Computed values

| formula | space group | case | method | remark | result |
|---|---|---|---|---|---|
| gaseous RuH(OC6H5)(C2H5)Cp(CO) | - | - | ωB97X-D3(BJ) | a species has a lower, rearranged form | dipole moment 5.20 D |
| C on Si's site near the interface of SiO2 on the polar faces of 4H-SiC (model 3) | - | 4.7 Å into the amorphous SiO2 from interface 1, the Si face, (0001), of 4H-SiC against SiO2, at a site bonded to 4 O | HSE | one site in one model; shallow levels aren't counted | charge state of lowest formation energy for E$_{F}$ from E$_{v}$ to E$_{c}$ of 4H-SiC 0.00 e |
| TaF$_{5}$/Si(100)-(2×1)-Cl (one Cl bonded to each dimer atom) | - | non-dissociative adsorption, θ = 0.85 nm⁻² | r2SCAN+rVV10 | not checked against measurements; counts from the monomer, though the vapour can be largely dimers; at best metastable, as a reacted form is lower in r2SCAN+rVV10 | ΔE$_{ads}$ (negative means binding) -0.34 eV |
| free-standing (001) slab of monoclinic (P21/c) Hf$_{0.5}$Zr$_{0.5}$O$_{2}$ with 6 cation layers | - | planes alternating Hf and Zr, 2×1 in-plane supercell, unpassivated, 2 Lu substituting Hf plus 1 O vacancy per 53 Å² surface cell, dopants in the top cation layer at the lower-vacuum-level face of the undoped film | LDA on r2SCAN+rVV10 geometries | not checked against measurements | Lu solution energy with bixbyite Lu$_{2}$O$_{3}$ as source and monoclinic HfO$_{2}$ as sink -0.241 eV per Lu; doping-induced change in the vacuum-level step (face with the higher undoped vacuum level minus face with the lower) 0.39 eV |
| gas-phase ligand exchange Ru(acac)2(CO)2 + Al(CH3)2Cl → Ru(acac)Cl(CO)2 + Al(acac)(CH3)2 | - | acac: acetylacetonate | ωB97M-V//ωB97X-D3(BJ) | not checked against measurements | H(TS) − ΣH(isolated starting reactants) at 298 K for step 2 of 2 on the singlet path -85.1 kJ/mol |
| gaseous Ni(OH)(dmap)⁺ | - | doublet, cation of: (1-dimethylamino-2-propoxo)(hydroxo)nickel | ωB97X-D3(BJ) | - | vibrational zero-point energy 5.166 eV |
| ZrB2 | P6/mmm | Re migration by the vacancy mechanism, on Zr's site, paired with a vacancy of Zr | optB86b-vdW on r2SCAN geometries | not checked against measurements; may not be converged with the cell's size | solute–vacancy binding energy (positive = attractive) 0.81 eV |
| Mo in place of one Si atom 4.5 Å below the Mo/Si-terminated tetragonal MoSi2(110) surface | - | - | rev-vdW-DF2 | this method missed its lab check on pure metals | substitution energy of Mo for Si relative to bulk Mo and bulk Si 3.00 eV |
| reaction Si2H6* → 2 SiH3* on Rh(211) precovered with 1.7 hfac per nm² | - | 1.78 nm² cell, hfac: hexafluoroacetylacetonate | r2SCAN+rVV10//rev-vdW-DF2 | the same calculation in rev-vdW-DF2 missed its lab check on clean surfaces' barriers; an adsorbed state may be short-lived; only a state on top of the layer, and a chemisorbed one may have been missed; it may split as it lands; the layer has a lower arrangement that the search missed; the layer rearranges into a higher form than its reference, and a lower one may exist; the search may have missed a lower arrangement of the layer; the path may rise further; only an estimate, as no saddle converged; the slab's lower magnetic state isn't used | energy barrier for the surface reaction from the adsorbed initial state 0.08 eV |
| InAlP2 (P-4m2) with Be on 6.25% of the Al sites (6.8×10²⁰ cm⁻³) | - | ordered alloy, periodic array of neutral dopants, at the undoped r2SCAN lattice, no spin-orbit coupling | TASK on r2SCAN geometries | not checked against measurements | Fermi level position below the valence band maximum of the undoped host at the same hole concentration with a jellium background 0.218 eV |
| bare m-ZrO$_{2}$(001) surface | - | ordered monolayer of the phosphonic acid C12H27O3P (R-PO(OH)2 → RPO3H* + H*, R = dodecyl, H* on a surface anion), coverage 2.48 molecules nm⁻², 2 per surface cell | BEEF-vdW on rev-vdW-DF2 geometries | not checked against measurements; the surface may rebuild to a lower form; protons moved, so the layer isn't quite the equation's product; includes a rearrangement of the surface | reaction energy per molecule relative to the uncoated surface and gas-phase molecules (negative = favorable) -3.31 eV |
| RuCl2(CO)3* → RuCl2(CO)2* + CO* on CH3/Ru(0001) (CH3 precoverage = 3.9 nm⁻²) | - | slab cell with a surface area of 1.02 nm² | optB88-vdW//rev-vdW-DF2 | the same calculation in rev-vdW-DF2 missed its lab check on clean surfaces' barriers | E$_{TS}$ relative to the gas-phase reactant -4.18 eV; change in apparent activation energy relative to the clean surface, both measured from the gas phase 0.36 eV |
| adsorbate-free (10$\bar{1}$0) surface of wurtzite-type ZnO | - | reaction Zr(NMe2)4 → Zr(NMe2)3* + NMe2* (dissociative adsorption), periodic surface cell, 1.34 nm² | r2SCAN+rVV10 | crowded by its periodic images; the saddle covers only a later part of the step | Bader charge of reacting Zn (TS) 1.22 e; Bader charge of reacting O (TS) -1.30 e; Bader charge of reacting Zr (TS) 2.46 e; Bader charge of reacting N (TS) -1.18 e |
| monoclinic HfO$_{2}$ | P2$_{1}$/c | Sn$_\text{Hf}$-O$_\text{i}$ complex, charge +1, spin 1/2, about C1 symmetry, nucleus: O with 3 Hf at 2.07 to 2.13 Å and 1 O at 2.18 Å, 2.18 Å from the atom with the most spin | r2SCAN on HSE06 geometries | - | ¹⁷O quadrupolar coupling constant C$_{Q}$ -2.40 MHz; net spin within the atom's Voronoi cell 0.218 electrons |
| antipolar Pbca phase of HfO$_{2}$ with Sc substituted on 12.5% of the cation sites and 3.12% of the O sites vacant for charge compensation | - | in-plane lattice fixed to the polar phase's (001) plane at -2% biaxial strain, most stable orientation of this phase, one Hf$_{28}$Sc$_{4}$O$_{62}$ special quasirandom structure | r2SCAN+rVV10 | - | cell volume per cation 32.83 Å^3; average in-plane stress (positive = tensile, negative = compressive) -1.2 GPa |
| glassy MgAl$_{2}$O$_{4}$ | - | reaction Al-O + HF → Al-F + H-O of one molecule with one Al-O bond, one reaction site chosen for a low transition state: 1.84 Å bond, attacked Al 5-fold coordinated by O, leaving O linked to 2 Al and 1 Mg, making angles of 94° and 141° with the bond | PBE0-D3(BJ) on r2SCAN+rVV10 geometries | not checked against measurements; a learned potential made the glass; the search is unsure in glasses with a metal | ΔE(free molecule + empty glass → pre-reaction complex) -0.44 eV |